DFT results

pair of neutral Na and V atoms in vacuum, lowest electronic state found, relative to the separate atoms | scalar-relativistic LDA (remark: not checked against measurements) | interaction potential at an internuclear distance of 1 Å: 54.92 eV | interaction potential at an internuclear distance of 1.1 Å: 35.16 eV | interaction potential at an internuclear distance of 1.2 Å: 22.25 eV | interaction potential at an internuclear distance of 1.3 Å: 14.07 eV | interaction potential at an internuclear distance of 1.4 Å: 8.977 eV | interaction potential at an internuclear distance of 1.5 Å: 5.812 eV
an isolated pair of neutral Li and Au atoms, lowest electronic state found, relative to the separate atoms | scalar-relativistic Hartree-Fock (remark: not checked against measurements) | interaction potential at an internuclear distance of 0.4 Å: 747.4 eV | interaction potential at an internuclear distance of 0.45 Å: 536.3 eV | interaction potential at an internuclear distance of 0.5 Å: 393.0 eV | interaction potential at an internuclear distance of 0.6 Å: 223.3 eV | interaction potential at an internuclear distance of 0.7 Å: 134.4 eV | interaction potential at an internuclear distance of 0.8 Å: 83.71 eV
pair of neutral Cr and Zn atoms in vacuum, lowest electronic state found, relative to the separate atoms | scalar-relativistic ωB97M-V (remark: not checked against measurements) | interaction potential at an internuclear distance of 0.25 Å: 7777.9 eV | interaction potential at an internuclear distance of 0.3 Å: 5032.2 eV | interaction potential at an internuclear distance of 0.35 Å: 3441.2 eV | interaction potential at an internuclear distance of 0.4 Å: 2443.1 eV | interaction potential at an internuclear distance of 0.45 Å: 1689.4 eV | interaction potential at an internuclear distance of 0.5 Å: 1186.6 eV
Re–Re pair (neutral atoms, isolated), lowest electronic state found, relative to the separate atoms | scalar-relativistic Hartree-Fock (remark: not checked against measurements) | interaction potential at an internuclear distance of 0.45 Å: 7424.0 eV | interaction potential at an internuclear distance of 0.5 Å: 5219.0 eV | interaction potential at an internuclear distance of 0.6 Å: 2630.6 eV | interaction potential at an internuclear distance of 0.7 Å: 1425.9 eV | interaction potential at an internuclear distance of 0.8 Å: 809.2 eV | interaction potential at an internuclear distance of 0.9 Å: 472.1 eV
pair of neutral Mg and Br atoms in vacuum, lowest electronic state found, relative to the separate atoms | scalar-relativistic ωB97M-V (remark: not checked against measurements; the basis may hold a barely bound electron too tightly) | interaction potential at an internuclear distance of 0.6 Å: 507.8 eV
pair of neutral H and Ga atoms in vacuum, lowest electronic state found, relative to the separate atoms | scalar-relativistic MP2 (remark: not checked against measurements) | interaction potential at an internuclear distance of 0.6 Å: 40.01 eV | interaction potential at an internuclear distance of 0.7 Å: 23.85 eV | interaction potential at an internuclear distance of 0.8 Å: 13.88 eV | interaction potential at an internuclear distance of 0.9 Å: 7.531 eV | interaction potential at an internuclear distance of 1 Å: 3.459 eV | interaction potential at an internuclear distance of 1.1 Å: 0.861 eV
an isolated pair of neutral La and Hg atoms, lowest electronic state found, relative to the separate atoms | scalar-relativistic MP2 (remark: not checked against measurements) | interaction potential at an internuclear distance of 1 Å: 362.0 eV | interaction potential at an internuclear distance of 1.1 Å: 230.2 eV | interaction potential at an internuclear distance of 1.2 Å: 149.2 eV | interaction potential at an internuclear distance of 1.3 Å: 98.57 eV | interaction potential at an internuclear distance of 1.4 Å: 66.20 eV | interaction potential at an internuclear distance of 1.5 Å: 45.03 eV
Ar–Ar pair (neutral atoms, isolated), lowest electronic state found, relative to the separate atoms | scalar-relativistic r²SCAN (remark: this method missed its lab check on noble gases' repulsion below 80 eV) | interaction potential at an internuclear distance of 2.8 Å: 0.239 eV | interaction potential at an internuclear distance of 3 Å: 0.099 eV | interaction potential at an internuclear distance of 3.25 Å: 0.025 eV
pair of neutral B and V atoms in vacuum, lowest electronic state found, relative to the separate atoms | scalar-relativistic CCSD(T) (remark: not checked against measurements; less sure, as one determinant describes the pair poorly) | interaction potential at an internuclear distance of 0.9 Å: 31.42 eV
pair of neutral Ne and Sr atoms in vacuum, lowest electronic state found, relative to the separate atoms | scalar-relativistic ωB97M-V (remark: not checked against measurements) | interaction potential at an internuclear distance of 1.1 Å: 47.17 eV | interaction potential at an internuclear distance of 1.2 Å: 32.66 eV | interaction potential at an internuclear distance of 1.3 Å: 22.59 eV | interaction potential at an internuclear distance of 1.4 Å: 15.49 eV | interaction potential at an internuclear distance of 1.5 Å: 10.53 eV | interaction potential at an internuclear distance of 1.6 Å: 7.117 eV
an isolated pair of neutral S and Ar atoms, lowest electronic state found, relative to the separate atoms | scalar-relativistic Hartree-Fock (remark: not checked against measurements) | interaction potential at an internuclear distance of 1.6 Å: 7.463 eV | interaction potential at an internuclear distance of 1.8 Å: 4.263 eV | interaction potential at an internuclear distance of 2 Å: 3.005 eV | interaction potential at an internuclear distance of 2.2 Å: 2.209 eV | interaction potential at an internuclear distance of 2.4 Å: 1.231 eV | interaction potential at an internuclear distance of 2.6 Å: 0.675 eV
pair of neutral K and Nb atoms in vacuum, lowest electronic state found, relative to the separate atoms | scalar-relativistic MP2 (remark: not checked against measurements) | interaction potential at an internuclear distance of 1.4 Å: 26.03 eV | interaction potential at an internuclear distance of 1.5 Å: 17.53 eV | interaction potential at an internuclear distance of 1.6 Å: 11.78 eV | interaction potential at an internuclear distance of 1.8 Å: 5.331 eV
pair of neutral P and Re atoms in vacuum, lowest electronic state found, relative to the separate atoms | scalar-relativistic Hartree-Fock (remark: not checked against measurements; lacks spin-orbit coupling, which matters here) | interaction potential at an internuclear distance of 0.9 Å: 200.7 eV | interaction potential at an internuclear distance of 1 Å: 127.2 eV | interaction potential at an internuclear distance of 1.1 Å: 82.15 eV | interaction potential at an internuclear distance of 1.2 Å: 53.62 eV | interaction potential at an internuclear distance of 1.3 Å: 35.06 eV | interaction potential at an internuclear distance of 1.4 Å: 22.24 eV
an isolated pair of neutral I and Tl atoms, lowest electronic state found, relative to the separate atoms | scalar-relativistic ωB97M-V (remark: not checked against measurements; lacks spin-orbit coupling, which matters here) | interaction potential at an internuclear distance of 2 Å: 3.607 eV | interaction potential at an internuclear distance of 2.2 Å: -0.498 eV | interaction potential at an internuclear distance of 2.4 Å: -2.429 eV
pair of neutral S and Sb atoms in vacuum, lowest electronic state found, relative to the separate atoms | scalar-relativistic LDA (remark: not checked against measurements) | interaction potential at an internuclear distance of 0.6 Å: 878.3 eV | interaction potential at an internuclear distance of 0.7 Å: 524.8 eV | interaction potential at an internuclear distance of 0.8 Å: 318.4 eV | interaction potential at an internuclear distance of 0.9 Å: 200.8 eV | interaction potential at an internuclear distance of 1 Å: 131.1 eV | interaction potential at an internuclear distance of 1.1 Å: 87.27 eV
pair of neutral Be and S atoms in vacuum, lowest electronic state found, relative to the separate atoms | scalar-relativistic MP2 (remark: not checked against measurements) | interaction potential at an internuclear distance of 0.35 Å: 515.9 eV | interaction potential at an internuclear distance of 0.4 Å: 369.7 eV | interaction potential at an internuclear distance of 0.45 Å: 269.5 eV | interaction potential at an internuclear distance of 0.5 Å: 200.1 eV | interaction potential at an internuclear distance of 0.6 Å: 117.0 eV | interaction potential at an internuclear distance of 0.7 Å: 73.80 eV
pair of neutral Ga and I atoms in vacuum, lowest electronic state found, relative to the separate atoms | scalar-relativistic CCSD(T) (remark: not checked against measurements) | interaction potential at an internuclear distance of 0.7 Å: 788.2 eV | interaction potential at an internuclear distance of 0.8 Å: 479.5 eV | interaction potential at an internuclear distance of 0.9 Å: 291.9 eV | interaction potential at an internuclear distance of 1 Å: 180.7 eV | interaction potential at an internuclear distance of 1.1 Å: 114.7 eV | interaction potential at an internuclear distance of 1.2 Å: 74.47 eV
pair of neutral Ru and Tl atoms in vacuum, lowest electronic state found, relative to the separate atoms | scalar-relativistic r²SCAN (remark: not checked against measurements) | interaction potential at an internuclear distance of 0.9 Å: 459.1 eV | interaction potential at an internuclear distance of 1 Å: 288.6 eV
pair of neutral Cl and Y atoms in vacuum, lowest electronic state found, relative to the separate atoms | scalar-relativistic MP2 (remark: not checked against measurements; less sure, as one determinant describes the pair poorly) | interaction potential at an internuclear distance of 1.1 Å: 83.60 eV
pair of neutral N and Xe atoms in vacuum, lowest electronic state found, relative to the separate atoms | scalar-relativistic PBE0 (remark: not checked against measurements) | interaction potential at an internuclear distance of 0.2 Å: 7022.5 eV | interaction potential at an internuclear distance of 0.25 Å: 4338.3 eV | interaction potential at an internuclear distance of 0.3 Å: 2860.5 eV | interaction potential at an internuclear distance of 0.35 Å: 1995.4 eV | interaction potential at an internuclear distance of 0.4 Å: 1444.1 eV | interaction potential at an internuclear distance of 0.45 Å: 1061.7 eV
pair of neutral K and Ru atoms in vacuum, lowest electronic state found, relative to the separate atoms | scalar-relativistic LDA (remark: not checked against measurements) | interaction potential at an internuclear distance of 0.6 Å: 848.8 eV | interaction potential at an internuclear distance of 0.7 Å: 509.0 eV | interaction potential at an internuclear distance of 0.8 Å: 300.0 eV | interaction potential at an internuclear distance of 0.9 Å: 178.7 eV | interaction potential at an internuclear distance of 1 Å: 109.7 eV | interaction potential at an internuclear distance of 1.1 Å: 68.86 eV
an isolated pair of neutral Ba and Ir atoms, lowest electronic state found, relative to the separate atoms | scalar-relativistic CCSD(T) (remark: not checked against measurements; lacks spin-orbit coupling, which matters here) | interaction potential at an internuclear distance of 2 Å: -1.749 eV | interaction potential at an internuclear distance of 2.2 Å: -2.949 eV
an isolated pair of neutral Ne and Os atoms, lowest electronic state found, relative to the separate atoms | scalar-relativistic r²SCAN (remark: not checked against measurements; lacks spin-orbit coupling, which matters here) | interaction potential at an internuclear distance of 1.5 Å: 8.849 eV | interaction potential at an internuclear distance of 1.6 Å: 5.944 eV | interaction potential at an internuclear distance of 1.8 Å: 2.624 eV | interaction potential at an internuclear distance of 2 Å: 1.170 eV | interaction potential at an internuclear distance of 2.2 Å: 0.537 eV | interaction potential at an internuclear distance of 2.4 Å: 0.248 eV
pair of neutral Fe and W atoms in vacuum, lowest electronic state found, relative to the separate atoms | scalar-relativistic MP2 (remark: not checked against measurements) | interaction potential at an internuclear distance of 0.4 Å: 4705.6 eV | interaction potential at an internuclear distance of 0.45 Å: 3268.5 eV | interaction potential at an internuclear distance of 0.5 Å: 2334.7 eV | interaction potential at an internuclear distance of 0.6 Å: 1253.0 eV | interaction potential at an internuclear distance of 0.7 Å: 679.6 eV | interaction potential at an internuclear distance of 0.8 Å: 373.0 eV
pair of neutral B and Lu atoms in vacuum, lowest electronic state found, relative to the separate atoms | scalar-relativistic CCSD(T) (remark: not checked against measurements) | interaction potential at an internuclear distance of 0.15 Å: 10520.9 eV | interaction potential at an internuclear distance of 0.2 Å: 5795.7 eV | interaction potential at an internuclear distance of 0.25 Å: 3506.0 eV | interaction potential at an internuclear distance of 0.35 Å: 1544.9 eV | interaction potential at an internuclear distance of 0.4 Å: 1073.5 eV | interaction potential at an internuclear distance of 0.45 Å: 762.0 eV
pair of neutral V and Pb atoms in vacuum, lowest electronic state found, relative to the separate atoms | scalar-relativistic CCSD(T) (remark: not checked against measurements; lacks spin-orbit coupling, which matters here) | interaction potential at an internuclear distance of 1.8 Å: 6.613 eV | interaction potential at an internuclear distance of 2 Å: 1.986 eV | interaction potential at an internuclear distance of 2.2 Å: 0.082 eV | interaction potential at an internuclear distance of 2.4 Å: -1.116 eV
pair of neutral Re and Bi atoms in vacuum, lowest electronic state found, relative to the separate atoms | scalar-relativistic PBE0 (remark: not checked against measurements; lacks spin-orbit coupling, which matters here) | interaction potential at an internuclear distance of 2 Å: 2.867 eV | interaction potential at an internuclear distance of 2.2 Å: -0.388 eV | interaction potential at an internuclear distance of 2.4 Å: -1.395 eV
pair of neutral P and V atoms in vacuum, lowest electronic state found, relative to the separate atoms | scalar-relativistic LDA (remark: not checked against measurements) | interaction potential at an internuclear distance of 0.15 Å: 11758.9 eV | interaction potential at an internuclear distance of 0.2 Å: 6730.4 eV | interaction potential at an internuclear distance of 0.25 Å: 4293.3 eV | interaction potential at an internuclear distance of 0.3 Å: 2882.6 eV | interaction potential at an internuclear distance of 0.35 Å: 1957.4 eV | interaction potential at an internuclear distance of 0.4 Å: 1372.3 eV
pair of neutral N and Zn atoms in vacuum, lowest electronic state found, relative to the separate atoms | scalar-relativistic CCSD(T) (remark: not checked against measurements) | interaction potential at an internuclear distance of 0.125 Å: 10067.5 eV | interaction potential at an internuclear distance of 0.15 Å: 7261.2 eV | interaction potential at an internuclear distance of 0.2 Å: 4110.4 eV | interaction potential at an internuclear distance of 0.25 Å: 2552.2 eV | interaction potential at an internuclear distance of 0.3 Å: 1707.7 eV | interaction potential at an internuclear distance of 0.35 Å: 1198.8 eV
pair of neutral Kr and In atoms in vacuum, lowest electronic state found, relative to the separate atoms | scalar-relativistic ωB97M-V (remark: not checked against measurements) | interaction potential at an internuclear distance of 3.5 Å: -0.018 eV
Te–Te pair (neutral atoms, isolated), lowest electronic state found, relative to the separate atoms | scalar-relativistic ωB97M-V (remark: not checked against measurements) | interaction potential at an internuclear distance of 0.8 Å: 780.8 eV | interaction potential at an internuclear distance of 0.9 Å: 497.5 eV | interaction potential at an internuclear distance of 1 Å: 317.5 eV | interaction potential at an internuclear distance of 1.1 Å: 206.1 eV | interaction potential at an internuclear distance of 1.2 Å: 136.6 eV | interaction potential at an internuclear distance of 1.3 Å: 92.11 eV
pair of neutral Ni and Sn atoms in vacuum, lowest electronic state found, relative to the separate atoms | scalar-relativistic ωB97M-V (remark: not checked against measurements) | interaction potential at an internuclear distance of 1.3 Å: 38.77 eV | interaction potential at an internuclear distance of 1.4 Å: 24.35 eV | interaction potential at an internuclear distance of 1.5 Å: 14.90 eV | interaction potential at an internuclear distance of 1.6 Å: 8.588 eV | interaction potential at an internuclear distance of 1.8 Å: 1.972 eV | interaction potential at an internuclear distance of 2 Å: -0.563 eV